Crystal, Case, Functional, Remark, Result
amorphous form of InGaZnO4, "O atom (bonded to 1 In, 2 Ga and 1 Zn; 2.65 Å from the defect) at an O vacancy holding two H (charge +2; as one H on metal and a hydroxyl; the missing O was bonded to 2 Ga and 1 Zn; nearest metals Ga at 2.0 Å, Zn at 2.1 Å, Ga at 2.5 Å, Ga at 3.1 Å and In at 3.4 Å)", r2SCAN, "not checked against measurements; a learned potential made the glass; without the cell's charged background, about 0.2 eV higher per unit of positive charge; with the core hole its sign may differ", "O 1s XPS binding energy shift (initial-state approximation) referenced to the mean of all O sites in the defect-free film 0.54 eV; O 1s binding energy shift without final-state effects, relative to the same atom in the absence of the defect 0.21 eV"
amorphous In-Zn mixed oxide with a molar In-to-Zn ratio of 1:1, "O atom (bonded to 1 In and 3 Zn; 3.05 Å from the defect) at an O vacancy holding one H (charge +1; as H on metal; the missing O was bonded to 3 In and 1 Zn; nearest metals Zn at 1.9 Å, In at 2.2 Å, In at 2.6 Å, In at 2.7 Å and Zn at 2.7 Å)", r2SCAN, "not checked against measurements; a learned potential made the glass; without the cell's charged background, about 0.2 eV higher per unit of positive charge; with the core hole its sign may differ", "O 1s XPS binding energy shift (initial-state approximation) referenced to the mean of all O sites in the defect-free film 0.37 eV; O 1s binding energy shift without final-state effects, relative to the same atom in the absence of the defect 0.14 eV"
a-InGaZnO (In:Ga:Zn = 2:1:1), "O atom (bonded to 1 In, 1 Ga and 2 Zn; 2.67 Å from the defect) at an O vacancy holding one H (charge +1; as H on metal; the missing O was bonded to 2 In and 1 Ga; nearest metals In at 2.1 Å, In at 2.4 Å, Zn at 2.6 Å, Ga at 2.7 Å and Zn at 3.1 Å)", r2SCAN, "not checked against measurements; a learned potential made the glass; without the cell's charged background, about 0.2 eV higher per unit of positive charge; with the core hole its sign may differ", "O 1s XPS binding energy shift (initial-state approximation) referenced to the mean of all O sites in the defect-free film 0.73 eV; O 1s binding energy shift without final-state effects, relative to the same atom in the absence of the defect 0.17 eV"
a-InGaZnO (In:Ga:Zn = 4:1:1), "O atom (bonded to 3 In and 1 Ga; 3.33 Å from the defect) at an O vacancy (charge +2; the missing O was bonded to 2 In and 2 Zn; nearest metals In at 2.0 Å, Zn at 2.4 Å, In at 2.7 Å, Zn at 2.8 Å and In at 3.4 Å)", r2SCAN, "not checked against measurements; a learned potential made the glass; includes a lasting rearrangement of the glass; without the cell's charged background, about 0.2 eV higher per unit of positive charge; with the core hole its sign may differ", "O 1s XPS binding energy shift (initial-state approximation) referenced to the mean of all O sites in the defect-free film 0.30 eV; O 1s binding energy shift without final-state effects, relative to the same atom in the absence of the defect 0.30 eV"
a-InGaZnO (In:Ga:Zn = 3:1:2), "O atom (bonded to 2 In and 2 Zn; 3.73 Å from the defect) at interstitial H (charge -1; as H on metal; nearest metals In at 1.8 Å, In at 2.1 Å, Zn at 2.6 Å, Ga at 3.1 Å and In at 3.2 Å)", r2SCAN, "not checked against measurements; a learned potential made the glass; usually not the lowest form at this charge; without the cell's charged background, about 0.2 eV higher per unit of positive charge; with the core hole its sign may differ", "O 1s XPS binding energy shift (initial-state approximation) referenced to the mean of all O sites in the defect-free film 0.11 eV; O 1s binding energy shift without final-state effects, relative to the same atom in the absence of the defect 0.16 eV"
a-InGaZnO (In:Ga:Zn = 1:3:6), "O atom (bonded to 4 Zn; 3.16 Å from the defect) at an O vacancy (charge 0; the missing O was bonded to 1 Ga and 3 Zn; nearest metals Ga at 1.6 Å, Zn at 1.6 Å, Zn at 1.9 Å, Zn at 2.5 Å and Zn at 3.3 Å)", r2SCAN, not checked against measurements; a learned potential made the glass; with the core hole its sign may differ, "O 1s XPS binding energy shift (initial-state approximation) referenced to the mean of all O sites in the defect-free film -0.17 eV; O 1s binding energy shift without final-state effects, relative to the same atom in the absence of the defect 0.14 eV"
a-InGaZnO (In:Ga:Zn = 1:1:2), "O atom (of a hydroxyl; neighbours Zn at 1.99 Å (which has 4 O), Zn at 2.19 Å (5 O), In at 2.28 Å (6 O); H at 0.969 Å; 0.97 Å from the defect) at interstitial H (charge -1; as a hydroxyl; nearest metals Zn at 2.4 Å, Zn at 2.5 Å, In at 2.7 Å, Zn at 2.8 Å and Zn at 3.3 Å)", r2SCAN, "not checked against measurements; a learned potential made the glass; metals trap two of the electrons, and in HSE06 such forms are almost never as stable as charge +1; includes a lasting rearrangement of the glass; without the cell's charged background, about 0.2 eV higher per unit of positive charge; with the core hole its sign may differ", "O 1s XPS binding energy shift (initial-state approximation) referenced to the mean of all O sites in the defect-free film 1.07 eV; O 1s binding energy shift without final-state effects, relative to the same atom in the absence of the defect 1.55 eV"
amorphous In-Ga mixed oxide with a molar In-to-Ga ratio of 1:1, "O atom (neighbours Ga at 1.86 Å (which has 5 O), Ga at 1.88 Å (6 O), In at 2.07 Å (4 O); 3.52 Å from the defect) at an O vacancy (charge 0; the missing O was bonded to 1 In and 3 Ga; nearest metals In at 1.5 Å, Ga at 1.6 Å, Ga at 2.7 Å, Ga at 2.7 Å and Ga at 3.1 Å)", r2SCAN, not checked against measurements; a learned potential made the glass; includes a lasting rearrangement of the glass; with the core hole its sign may differ, "O 1s XPS binding energy shift (initial-state approximation) referenced to the mean of all O sites in the defect-free film -0.30 eV; O 1s binding energy shift without final-state effects, relative to the same atom in the absence of the defect -0.25 eV"
amorphous Ga-Zn mixed oxide with a molar Ga-to-Zn ratio of 1:2, "O atom (bonded to 1 Ga and 3 Zn; 3.47 Å from the defect) at interstitial H (charge -1; as a hydroxyl; nearest metals Ga at 2.3 Å, Ga at 2.5 Å, Ga at 2.6 Å, Zn at 3.1 Å and Zn at 3.1 Å)", r2SCAN, "not checked against measurements; a learned potential made the glass; metals trap two of the electrons, and in HSE06 such forms are almost never as stable as charge +1; without the cell's charged background, about 0.2 eV higher per unit of positive charge; with the core hole its sign may differ", "O 1s XPS binding energy shift (initial-state approximation) referenced to the mean of all O sites in the defect-free film 0.68 eV; O 1s binding energy shift without final-state effects, relative to the same atom in the absence of the defect -0.23 eV"
amorphous HfO2/amorphous In3GaZn2O8 heterostructure, "model's only O atom bonded to two Ga, one Hf and one In in the amorphous In3GaZn2O8 in a stack", PBEsol on HSE06 geometries, atoms' shifts narrowly missed their lab check; one small model of the interface, initial-state ΔEB(O 1s) relative to the mean EB inside amorphous In3GaZn2O8 0.18 eV
amorphous In-Ga-Zn oxide (In:Ga:Zn = 1:2:1), "O atom (bonded to 1 In and 3 Ga; 3.86 Å from the defect) at interstitial H (charge -1; as H on metal; nearest metals Zn at 1.7 Å, Ga at 1.9 Å, Ga at 2.5 Å, Ga at 2.8 Å and Zn at 3.1 Å)", r2SCAN, "not checked against measurements; a learned potential made the glass; usually not the lowest form at this charge; includes a lasting rearrangement of the glass; without the cell's charged background, about 0.2 eV higher per unit of positive charge; with the core hole its sign may differ", "O 1s XPS binding energy shift (initial-state approximation) referenced to the mean of all O sites in the defect-free film 0.23 eV; O 1s binding energy shift without final-state effects, relative to the same atom in the absence of the defect -0.30 eV"
a-InGaZnO (In:Ga:Zn = 10:1:1), "O atom (bonded to 4 In; 3.59 Å from the defect) at an O vacancy (charge +2; the missing O was bonded to 3 In; nearest metals In at 2.3 Å, In at 2.3 Å, In at 2.5 Å, In at 3.1 Å and In at 3.2 Å)", r2SCAN, "not checked against measurements; a learned potential made the glass; without the cell's charged background, about 0.2 eV higher per unit of positive charge; with the core hole its sign may differ", "O 1s XPS binding energy shift (initial-state approximation) referenced to the mean of all O sites in the defect-free film 0.07 eV; O 1s binding energy shift without final-state effects, relative to the same atom in the absence of the defect 0.05 eV"
amorphous In-Zn oxide (In:Zn = 1:5), "O atom (of a hydroxyl; neighbours Zn at 2.01 Å (which has 4 O), Zn at 2.08 Å (5 O), In at 2.25 Å (5 O); H at 0.991 Å; 0.99 Å from the defect) at interstitial H (charge +1; as a hydroxyl; nearest metals Zn at 2.4 Å, In at 2.8 Å, Zn at 2.8 Å, Zn at 2.8 Å and In at 2.9 Å)", r2SCAN, "not checked against measurements; a learned potential made the glass; includes a lasting rearrangement of the glass; without the cell's charged background, about 0.2 eV higher per unit of positive charge; with the core hole its sign may differ", "O 1s XPS binding energy shift (initial-state approximation) referenced to the mean of all O sites in the defect-free film 0.77 eV; O 1s binding energy shift without final-state effects, relative to the same atom in the absence of the defect 0.50 eV"
amorphous In-Zn oxide (In:Zn = 1:3), "O atom (neighbours In at 2.16 Å (which has 6 O), In at 2.16 Å (6 O), In at 2.18 Å (5 O), In at 2.32 Å (6 O)), defect-free, quenched sample 1", r2SCAN, not checked against measurements; a learned potential made the glass, O 1s XPS binding energy shift (initial-state approximation) referenced to the mean of all O sites in the defect-free film -0.15 eV
amorphous form of Ga2O3, "O atom (bonded to 3 Ga; 3.52 Å from the defect) at an O vacancy (charge +2; the missing O was bonded to 3 Ga; nearest metals Ga at 1.8 Å, Ga at 2.2 Å, Ga at 2.4 Å, Ga at 2.4 Å and Ga at 3.2 Å)", r2SCAN, "not checked against measurements; a learned potential made the glass; includes a lasting rearrangement of the glass; without the cell's charged background, about 0.2 eV higher per unit of positive charge; with the core hole its sign may differ", "O 1s XPS binding energy shift (initial-state approximation) referenced to the mean of all O sites in the defect-free film 0.07 eV; O 1s binding energy shift without final-state effects, relative to the same atom in the absence of the defect 0.07 eV"
amorphous Ga-Zn oxide (Ga:Zn = 5:1), "O atom (bonded to 3 Ga; 3.24 Å from the defect) at an O vacancy holding one H (charge -1; as H on metal; the missing O was bonded to 3 Ga; nearest metals Ga at 1.5 Å, Ga at 1.7 Å, Ga at 2.1 Å, Ga at 3.2 Å and Ga at 3.4 Å)", r2SCAN, "not checked against measurements; a learned potential made the glass; metals trap two of the electrons, and in HSE06 such forms are almost never as stable as charge +1; without the cell's charged background, about 0.2 eV higher per unit of positive charge; with the core hole its sign may differ", "O 1s XPS binding energy shift (initial-state approximation) referenced to the mean of all O sites in the defect-free film -0.63 eV; O 1s binding energy shift without final-state effects, relative to the same atom in the absence of the defect -0.25 eV"
amorphous In-Ga-Zn oxide (In:Ga:Zn = 1:4:1), "O atom (bonded to 1 In and 2 Ga; 3.95 Å from the defect) at interstitial H (charge +1; as a hydroxyl; nearest metals Ga at 2.5 Å, Ga at 2.5 Å, Ga at 2.7 Å, Ga at 2.7 Å and Ga at 2.8 Å)", r2SCAN, "not checked against measurements; a learned potential made the glass; without the cell's charged background, about 0.2 eV higher per unit of positive charge; with the core hole its sign may differ", "O 1s XPS binding energy shift (initial-state approximation) referenced to the mean of all O sites in the defect-free film 0.28 eV; O 1s binding energy shift without final-state effects, relative to the same atom in the absence of the defect 0.01 eV"
amorphous In-Ga-Zn oxide (In:Ga:Zn = 5:1:3), "O atom (bonded to 2 In and 1 Zn; to 2 In and 2 Zn without the defect; 1.77 Å from the defect) at interstitial H (charge -1; as a hydroxyl; nearest metals Zn at 2.6 Å, In at 2.8 Å, In at 2.9 Å, In at 3.1 Å and In at 3.1 Å)", r2SCAN, "not checked against measurements; a learned potential made the glass; metals trap two of the electrons, and in HSE06 such forms are almost never as stable as charge +1; includes a lasting rearrangement of the glass; without the cell's charged background, about 0.2 eV higher per unit of positive charge; with the core hole its sign may differ", "O 1s XPS binding energy shift (initial-state approximation) referenced to the mean of all O sites in the defect-free film -0.33 eV; O 1s binding energy shift without final-state effects, relative to the same atom in the absence of the defect -0.20 eV"
amorphous Ga-Zn mixed oxide with a molar Ga-to-Zn ratio of 1:1, "O atom (bonded to 2 Ga and 1 Zn; 2.75 Å from the defect) at an O vacancy holding one H (charge +1; as H on metal; the missing O was bonded to 2 Ga and 2 Zn; nearest metals Ga at 1.8 Å, Zn at 2.0 Å, Ga at 2.5 Å, Zn at 2.7 Å and Zn at 2.9 Å)", r2SCAN, "not checked against measurements; a learned potential made the glass; without the cell's charged background, about 0.2 eV higher per unit of positive charge; with the core hole its sign may differ", "O 1s XPS binding energy shift (initial-state approximation) referenced to the mean of all O sites in the defect-free film 0.02 eV; O 1s binding energy shift without final-state effects, relative to the same atom in the absence of the defect 0.01 eV"
a-InGaZnO (In:Ga:Zn = 5:1:6), "O atom (bonded to 1 In and 3 Zn; 3.30 Å from the defect) at an O vacancy (charge +2; the missing O was bonded to 1 In, 1 Ga and 2 Zn; nearest metals Zn at 2.0 Å, Ga at 2.1 Å, In at 2.3 Å, Zn at 2.8 Å and Zn at 3.0 Å)", r2SCAN, "not checked against measurements; a learned potential made the glass; without the cell's charged background, about 0.2 eV higher per unit of positive charge; with the core hole its sign may differ", "O 1s XPS binding energy shift (initial-state approximation) referenced to the mean of all O sites in the defect-free film 0.31 eV; O 1s binding energy shift without final-state effects, relative to the same atom in the absence of the defect 0.47 eV"